{"formula": "MgCu5", "sg": "No. 189", "xc": "r2SCAN", "hyperbolic spectral bandwidth Δ(ħω) [eV]": 0.00, "average interband contribution to Im(ε) in the 800–2500 nm range": 20}
{"formula": "La4Ag3Zn2", "sg": "No. 164", "xc": "r2SCAN", "hyperbolic spectral bandwidth Δ(ħω) [eV]": 0.00, "average interband contribution to Im(ε) in the 800–2500 nm range": 42}
{"formula": "Zr3Mn2Al", "sg": "P4/mmm", "xc": "r2SCAN", "hyperbolic spectral bandwidth Δ(ħω) [eV]": 0.00, "average interband contribution to Im(ε) in the 800–2500 nm range": 43}
{"formula": "Nb5Si4", "sg": "No. 193", "xc": "r2SCAN", "hyperbolic spectral bandwidth Δ(ħω) [eV]": 0.00, "average interband contribution to Im(ε) in the 800–2500 nm range": 46}
{"formula": "BaAlSn", "sg": "P-6m2", "xc": "r2SCAN", "hyperbolic spectral bandwidth Δ(ħω) [eV]": 0.16, "average interband contribution to Im(ε) in the 800–2500 nm range": 8.5}
{"formula": "NaPdHg", "sg": "No. 74", "xc": "r2SCAN", "hyperbolic spectral bandwidth Δ(ħω) [eV]": 0.00, "average interband contribution to Im(ε) in the 800–2500 nm range": 23}
{"formula": "BaCu4Al2", "sg": "No. 140", "xc": "r2SCAN", "hyperbolic spectral bandwidth Δ(ħω) [eV]": 0.00, "average interband contribution to Im(ε) in the 800–2500 nm range": 33}
{"formula": "SrPdAg4", "sg": "P-6m2", "xc": "r2SCAN", "hyperbolic spectral bandwidth Δ(ħω) [eV]": 0.00, "average interband contribution to Im(ε) in the 800–2500 nm range": 24}